First-principles data

compound & space group & method & result \\
\hline
Y7Fe2Te2 & Imm2 & r²SCAN & mean Bader charge (Y) 1.21 e; mean Bader charge (Fe) -2.58 e; mean Bader charge (Te) -1.65 e \\
orthorhombic intermetallic La2Pd4Zn3 & Cmce & r²SCAN & mean Bader charge (La) 1.48 e; mean Bader charge (Pd) -0.82 e; mean Bader charge (Zn) 0.10 e \\